A sheet of WTe2 was studied in PBEsol, where its work function Φ equals 4.46 eV.

A freestanding sheet of AuGaSeTe was studied in r²SCAN (remark: doubtful), where its work function Φ equals 4.75 eV.

A freestanding sheet of BiNbSe4 (uniaxially strained in-plane by +0.75%, normal to a shortest lattice vector) was studied in PBEsol, where its work function Φ equals 5.54 eV.

A freestanding sheet of TaMoO4 (biaxial in-plane strain ε = -0.75%) was studied in r²SCAN, where its work function Φ equals 7.54 eV.

Within LDA, a freestanding sheet of ZrSnSe4 (uniaxial strain of +4.8% in the sheet plane, transverse to the shortest primitive vector, no Poisson relaxation) is found to have a work function Φ of 6.00 eV.

Within r²SCAN, a freestanding sheet of CuSnO2 (uniaxial strain of +1% parallel to the shortest primitive vector) (remark: doubtful) is found to have a work function Φ of 5.30 eV.

A freestanding sheet of tantalum(IV) selenide (TaSe2) (uniaxial strain of +3% parallel to the shortest primitive vector) was studied in r²SCAN, where its work function Φ equals 5.53 eV.

A freestanding sheet of Mn2VSbTe5 was studied in MS2 (remark: doubtful), where its work function Φ equals 5.20 eV.

A freestanding sheet of ordered PtS0.5Te0.5 (uniaxial strain of +0.5% parallel to the shortest primitive vector) was studied in PBEsol (remark: doubtful), where its work function Φ equals 4.62 eV.

A freestanding sheet of BiTaS2Se2 was studied in LDA, where its work function Φ equals 5.85 eV.

Within r²SCAN, a freestanding sheet of Ga2SeTe2 (at the lattice parameters of Sc2SeTe2) (remark: doubtful) is found to have a work function Φ of 5.60 eV.

A freestanding sheet of hafnium silicon telluride (HfSiTe) (biaxial in-plane strain ε = +0.5%) was studied in MS2, where its work function Φ equals 4.79 eV.